First-principles data

compound & space group & system & functional & remark & surface energy [J/m2] \\
\hline
PdNiF6 (11-20) & R-3 & 9.8 Å thick film & PBEsol+U & doubtful: it includes the strain energy of another functional's geometry & 0.87 \\